At the r2SCAN+rVV10 level, a surface O atom (bonded to 3 Hf, and to Mo of the adsorbate; 1.3 Å below the adsorbate-free surface's top heavy atom) beside the adsorbed product of the step O-H* + Mo(NtBu)2(NMe2)2 → O-Mo(NtBu)2(NMe2)* + HNMe2 on hydroxylated monoclinic HfO2(-111), with 2.3 terminal OH and 2.3 bridging OH per nm² (coverage 0.76 per nm²) (remark: the product may have lower forms) shows a length of the shortest oxygen–hafnium bond of 2.16 angstrom, a longest O–Hf bond length of 2.23 angstrom and a distance from surface O to the bonded Mo atom of the adsorbate of 2.20 angstrom.
At the rev-vdW-DF2//r2SCAN+rVV10 level, the reaction Ta(NMe2)5 → Ta(NMe2)4* + NMe2* (Ta(NMe2)5 = pentakis(dimethylamido)tantalum) at a full inhibitor layer of acetylacetone (enol) (bound by Hacac → C5H7O2* + ½ H2; 2.7 per nm²), less one molecule per cell, on bare Cu(111) (1.48 nm² cell) (remark: not checked against measurements; an unconfirmed saddle; the inhibitors move aside, over an unknown barrier) shows an E_TS − E(separated reactants) of 1.02 eV, an activation energy E_a referenced to the adsorbed state of 1.83 eV and a transition-state destabilization by the inhibitor (positive if raised), inhibited minus uninhibited surface at their respective best sites of 0.66 eV.
According to r2SCAN, the Σ89 (994)[1-10] symmetric tilt grain boundary in bcc Mo (remark: not checked against measurements) has a work of separation of 4.24 J m-2.
According to HSE06 on r2SCAN geometries, a Ga atom (with a share of the trapped electrons; neighbours O at 1.87 and 1.94 Å; nearest metal Ga at 2.49 Å; 3.2 Å from the defect) at interstitial H (charge -1; as a hydroxyl; nearest metals Ga at 2.4 Å, Ga at 2.4 Å, Ga at 2.8 Å, Ga at 3.2 Å and Ga at 3.4 Å) in Ga2O3 (amorphous) (remark: such values missed their lab check; a learned potential made the glass; metals trap two of the electrons, and in HSE06 such forms are almost never as stable as charge +1; includes a lasting rearrangement of the glass) has a NQCC C_Q for Ga-71 of 47.7 MHz and a η_Q of 0.89.